With one-shot HSE06 on r²SCAN+rVV10 orbitals and geometries, we obtain for a vacuum-separated Hf0.5Zr0.5O2 (-111) slab containing 5 cation layers and constructed from the monoclinic structure (space group P21/c) (alternating planes of hafnium and zirconium, uptake of 3 H2O per 44 Å² cell on each face) (remark: this method missed its lab check; sensitive to the arrangement of H; the k-mesh can miss a band edge) an ionisation potential from the bulk valence band maximum averaged over the two faces of 6.88 eV. With one-shot HSE06 on r²SCAN+rVV10 orbitals and geometries, we obtain for a t-ZrO2 (110) slab in vacuum (P42/nmc, 6 cation layers) (top and bottom surfaces each with 2 H2O added per 26 Å², Miller indices of the 3.6 × 3.6 × 5.2 Å cell) (remark: this method missed its lab check; sensitive to the arrangement of H; the k-mesh can miss a band edge) an ionisation potential from the bulk valence band maximum averaged over the two faces of 6.81 eV.